DFT results

Task: estimate the DFT (PBEsol) result for Cd replacing Pd (CdPd) in Pd4Ag3Cu in C2/m (on 1 of 16 sublattice sites).
Answer: substitution energy E_sub -0.65 eV

Q: What does DFT (r2SCAN) give for Te replacing Cl (TeCl) (site 1 of 3) in Ru2Cl5Br in Amm2 (on 1 of 20 sublattice sites)?
A: The near-Fermi-level density of states (DOS, window half-width ≈ 0.4 eV) is 0.617 states/eV per atom.

Q: What does GAM give for the (110) MnCoPtAl surface in F-43m (4.2 Å thick film) (remark: doubtful: it includes the strain energy of another functional's geometry)?
A: The surface formation energy is 1.96 J m-2.

Task: estimate the r2SCAN+SOC result for Ba2ZnAl in R3m.
Answer: near-Fermi-level density of states (DOS, window half-width ≈ 0.2 eV) 1.035 states/eV per atom and Fermi velocity averaged over the Fermi surface 2.467 10⁵ m/s

Q: What does DFT (PBEsol) give for Hf replacing Ti (HfTi) in TiMoSi in P31m (on 1 of 9 sublattice sites)?
A: The near-Fermi-level density of states (DOS, window half-width ≈ 0.4 eV) is 0.829 states/eV per atom.

Q: What does DFT (r2SCAN) give for S replacing F (SF) in LiBiF4 in I41/a (on 1 of 16 sublattice sites)?
A: The theoretical widest DOS gap near the Fermi level E_F is 3.098 eV and the theoretical gap between the highest occupied and lowest unoccupied levels is 1.034 eV.

Task: estimate the DFT-LDA result for a thin (001)-oriented layer of Ni2Al5 (approx. thickness 10 Å, Ti instead of the outermost Al).
Answer: near-Fermi-level density of states (DOS, window half-width ≈ 0.2 eV) 0.609 states/eV per atom

Q: What does DFT (r2SCAN) give for a neutral Cu vacancy defect (VCu) (5-fold site) in LaCu3Ga4 in P4/mmm (periodic cell with 32 atoms)?
A: The near-Fermi-level density of states (DOS, window half-width ≈ 0.4 eV) is 0.411 states/eV per atom.

Task: estimate the MS0 result for Nb2AlC MAX phase in P63/mmc.
Answer: near-Fermi-level density of states (DOS, window half-width ≈ 0.4 eV) 0.355 states/eV per atom

Task: estimate the hybrid DFT (HSE06) result for Ba3LaRuZnO8 in Amm2.
Answer: largest on-site spin moment 2.094 Bohr magnetons

Q: What does optB86b-vdW give for Mo replacing As (MoAs) in Cu3AsSe4 in I-42m (on 1 of 4 sublattice sites)?
A: The near-Fermi-level density of states (DOS, window half-width ≈ 0.4 eV) is 0.380 states/eV per atom.

Task: estimate the DFT (PBEsol) result for V2RuSi2 in P4/mbm.
Answer: atomic volume 12.9 Å^3/atom